DFT results

Q: What does DFT-PBEsol give for MgIn2Se4 (I-42m) (remark: doubtful)?
A: The direction-averaged optical dielectric constant is 7.272 and the long-wavelength index of refraction (isotropic average) is 2.697.

Q: What does DFT-PBEsol give for CsRbLiBi (P21/m) (remark: doubtful)?
A: The direction-averaged optical dielectric constant is 7.532 and the long-wavelength index of refraction (isotropic average) is 2.744.

Task: estimate the DFT-PBEsol result for ZrAuGa (F-43m) (remark: doubtful).
Answer: direction-averaged optical dielectric constant 22.85 and long-wavelength index of refraction (isotropic average) 4.780

Task: estimate the DFT-PBEsol result for ordered Cd0.5Mg0.5S0.5Te0.5 (Pmm2) (remark: doubtful).
Answer: direction-averaged optical dielectric constant 6.229 and long-wavelength index of refraction (isotropic average) 2.496